DFT results

PBEsol run on PdNiInSb, (100) film, about 7 Å thick (on the ordered crystal's own axes), with Sn for the outermost In finished: average distance from each atom to its closest neighbor = 2.548 angstrom, geometric thickness (center to center of the outermost atoms) = 5.894 angstrom, distance from a substituent to the closest unsubstituted atom of the slab = 2.609 angstrom
r2SCAN run on Ga (R-3m), (0001) surface plane, 6.1 Å film finished: average distance from each atom to its closest neighbor = 2.505 angstrom, distance between the top and bottom atomic planes of the slab = 2.740 angstrom, shortest nearest-neighbor distance = 2.505 angstrom
PBE run on Ga2Al2P3As (R3m), (11-20) surface plane, 3.9 Å film finished: average distance from each atom to its closest neighbor = 2.323 angstrom, distance between the top and bottom atomic planes of the slab = 2.660 angstrom, shortest nearest-neighbor distance = 2.302 angstrom
PBEsol run on Li-Cu-Cd compound LiCu2Cd (P6_3/mmc), (10-10) surface plane, 3.7 Å film finished: average distance from each atom to its closest neighbor = 2.458 angstrom, distance between the top and bottom atomic planes of the slab = 2.647 angstrom, shortest nearest-neighbor distance = 2.377 angstrom
LDA run on gallium antimonide GaSb, (110) surface plane, 8.6 Å film finished: average distance from each atom to its closest neighbor = 2.614 angstrom, distance between the top and bottom atomic planes of the slab = 7.011 angstrom, shortest nearest-neighbor distance = 2.602 angstrom
PBEsol run on cesium copper oxide CsCuO (Cmcm), (100) surface plane, 5.9 Å film finished: average distance from each atom to its closest neighbor = 2.148 angstrom, distance between the top and bottom atomic planes of the slab = 3.312 angstrom, shortest nearest-neighbor distance = 1.819 angstrom
PBEsol run on orthorhombic InS (Pnnm), (001) surface, 3.9 Å film finished: average distance from each atom to its closest neighbor = 2.520 angstrom, distance between the top and bottom atomic planes of the slab = 2.933 angstrom, shortest nearest-neighbor distance = 2.520 angstrom
PBE run on barium manganese arsenide BaMn2As2 (I4/mmm), (101) surface plane, 3.7 Å film (remark: not the ground state) finished: average distance from each atom to its closest neighbor = 2.549 angstrom, distance between the top and bottom atomic planes of the slab = 2.578 angstrom, shortest nearest-neighbor distance = 2.375 angstrom
PBEsol run on lithium tantalum niobium oxide Li2TaNbO6 (Amm2), (010) surface plane, 13.1 Å film finished: average distance from each atom to its closest neighbor = 1.886 angstrom, distance between the top and bottom atomic planes of the slab = 12.52 angstrom, shortest nearest-neighbor distance = 1.772 angstrom
PBEsol run on rock-salt AgCl (Fm-3m), (001) surface plane, 10.9 Å film finished: average distance from each atom to its closest neighbor = 2.692 angstrom, distance between the top and bottom atomic planes of the slab = 8.350 angstrom, shortest nearest-neighbor distance = 2.665 angstrom
PBEsol run on TaTiSi2, (010) film, about 10 Å thick (on the ordered crystal's own axes), with V for the outermost Ta finished: average distance from each atom to its closest neighbor = 2.450 angstrom, geometric thickness (center to center of the outermost atoms) = 9.077 angstrom, distance from a substituent to the closest unsubstituted atom of the slab = 2.351 angstrom
PBEsol run on ordered Sc0.6In0.4N (C2/m), (100) surface plane, 18.4 Å film finished: average distance from each atom to its closest neighbor = 2.191 angstrom, distance between the top and bottom atomic planes of the slab = 17.27 angstrom, shortest nearest-neighbor distance = 1.996 angstrom
PBEsol run on cobalt palladium germanide CoPdGe (P4/nmm), (100) surface plane, 5.4 Å film finished: average distance from each atom to its closest neighbor = 2.392 angstrom, distance between the top and bottom atomic planes of the slab = 3.744 angstrom, shortest nearest-neighbor distance = 2.339 angstrom
PBEsol run on GaInAsSb (R3m), (11-20) surface plane, 4.3 Å film finished: average distance from each atom to its closest neighbor = 2.513 angstrom, distance between the top and bottom atomic planes of the slab = 2.803 angstrom, shortest nearest-neighbor distance = 2.428 angstrom
PBE run on ScPO4 (I-4), (100) surface plane, 8.6 Å film finished: average distance from each atom to its closest neighbor = 1.603 angstrom, distance between the top and bottom atomic planes of the slab = 8.257 angstrom, shortest nearest-neighbor distance = 1.476 angstrom
PBEsol run on delafossite AgAlO2 (R-3m), (11-20) surface, 8.6 Å film finished: average distance from each atom to its closest neighbor = 1.896 angstrom, distance between the top and bottom atomic planes of the slab = 7.347 angstrom, shortest nearest-neighbor distance = 1.770 angstrom